Calculated properties

r²SCAN+U gives Nd2NiMnO6 double perovskite an rms displacement of Mn along the a axis at 298 K of 0.054 Å, a u_rms(Mn) along b at 298 K of 0.055 Å, an rms displacement of Mn along c at 298 K of 0.053 Å, an rms displacement of O along the a axis at 298 K of 0.075 Å, a u_rms(O) along b at 298 K of 0.078 Å and an rms displacement of O along c at 298 K of 0.075 Å. r²SCAN+rVV10 predicts that CsNdHgSe3 (Cmcm) has a per-axis rms displacement of Cs atoms from equilibrium at 298 K of 0.157 Å, a per-axis rms displacement of Nd atoms from equilibrium at 298 K of 0.110 Å, a per-axis rms displacement of Hg atoms from equilibrium at 298 K of 0.142 Å and a per-axis rms displacement of Se atoms from equilibrium at 298 K of 0.114 Å. HSE06 + spin-orbit coupling gives negative charge carriers (e⁻) in scandium aluminate perovskite a thermopower at 900 K for a doping level of 1e+18 cm⁻³ of -842 μV/K, a thermopower at 900 K for a doping level of 1e+19 cm⁻³ of -644 μV/K, a thermopower at 900 K for a doping level of 1e+20 cm⁻³ of -446 μV/K and a thermopower at 900 K for a doping level of 1e+21 cm⁻³ of -250 μV/K. r2SCAN meta-GGA predicts that Rb2LiGaF6 (R-3m) has a per-axis rms displacement of Rb atoms from equilibrium at 0 K of 0.048 Å, a per-axis rms displacement of Li atoms from equilibrium at 0 K of 0.095 Å, a per-axis rms displacement of Ga atoms from equilibrium at 0 K of 0.039 Å and a per-axis rms displacement of F atoms from equilibrium at 0 K of 0.066 Å. r2SCAN meta-GGA predicts that BaCaTi2O6 (Amm2) has an rms displacement of Ti along the a axis at 298 K of 0.060 Å, a u_rms(Ti) along b at 298 K of 0.061 Å, an rms displacement of Ti along c at 298 K of 0.074 Å, an rms displacement of O along the a axis at 298 K of 0.086 Å, a u_rms(O) along b at 298 K of 0.082 Å and an rms displacement of O along c at 298 K of 0.093 Å. r²SCAN+U and HSE06 predicts that Fe3Al2Si3O12 (Cc) has an effective e_33 along the optimum direction of 0.26 C/m2, a maximum longitudinal piezoelectric coefficient d_33* of 1.0 pC/N, a largest piezoelectric shear constant d of 1.2 pC/N, a hydrostatic charge coefficient d_h (absolute value) of 0.6 pC/N, a max. longitudinal piezo voltage constant g of 8.7 mV m/N and a maximum k_t² of 0.2 %. r²SCAN+rVV10 predicts that Ba2Zr3S8 (C2/m) (absolute temperature 300 K) has a 50% quantile of the κ_L-weighted phonon frequency distribution for a 100 nm grain size of 42 cm^-1 and a 90% quantile of the κ_L-weighted phonon frequency distribution for a 100 nm grain size of 142 cm^-1. r²SCAN + spin-orbit coupling gives electrons in AgHg2BSe4 (I-4) (remark: The undoped crystal's own electrons and holes change the coefficient by 10 μV/K or more up to 10¹⁸ per cm³ at 600 K and up to 10¹⁹ at 900 K, and the second set's often at heavier doping and lower temperature too. Those values hang on the gap, and on giving electrons and holes the same relaxation time. r2SCAN usually makes a gap too narrow. HSE06 gives these bands a gap of 0.59 eV) a thermopower at 900 K for a doping level of 1e+18 cm⁻³ of -88 μV/K and a thermopower at 900 K for a doping level of 1e+19 cm⁻³ of -109 μV/K. r2SCAN meta-GGA predicts that LaPdPb (P-62m) has a resistivity temperature coefficient α at 300 K of 0.34 % per K, a resistivity ρ at T = 77 K of 12 uOhm cm, a ρ_wire (8 nm, 300 K, best of three axes) of 49 uOhm cm, a 300 K current-weighted mean free path of conduction electrons of 9.0 nm, a Drude scattering time τ at 300 K of 20 fs and a κ_e (Wiedemann–Franz, 300 K) of 14 W/(m·K). r2SCAN meta-GGA predicts that Ag2Al2TeS3 (C2) has an effective e_33 along the optimum direction of 0.34 C/m2, a maximum longitudinal piezoelectric coefficient d_33* of 6.2 pC/N, a largest piezoelectric shear constant d of 13.5 pC/N, a hydrostatic charge coefficient d_h (absolute value) of 2.0 pC/N, a max. longitudinal piezo voltage constant g of 81.7 mV m/N and a maximum k_t² of 1.7 %. r²SCAN + spin-orbit coupling predicts that electrons in Ti3Ni4Sb4 (I-42m) (remark: The undoped crystal's own electrons and holes change the coefficient by 10 μV/K or more up to 10¹⁸ per cm³ at 600 K and up to 10¹⁹ at 900 K, and the second set's often at heavier doping and lower temperature too. Those values hang on the gap, and on giving electrons and holes the same relaxation time. HSE06 gives these bands a gap of 0.81 eV) has a thermopower at 300 K for a doping level of 1e+18 cm⁻³ of -587 μV/K, a thermopower at 300 K for a doping level of 1e+19 cm⁻³ of -390 μV/K, a thermopower at 300 K for a doping level of 1e+20 cm⁻³ of -205 μV/K and a thermopower at 300 K for a doping level of 1e+21 cm⁻³ of -69 μV/K. PBEsol + spin-orbit coupling gives eta-AuSn4 (Ccce) a median phonon energy weighted by contribution to the resistivity at 77 K of 6.3 meV.